DFT results

Within r²SCAN+SOC, a Mo_Zr center (site 1 of 2) in Sc-Hf-Zr compound ScHfZr₆ in P6̄m2, No. 187 (1 in 18) is found to have a density of states within about 0.4 eV of the Fermi energy of 0.930 states/eV per atom.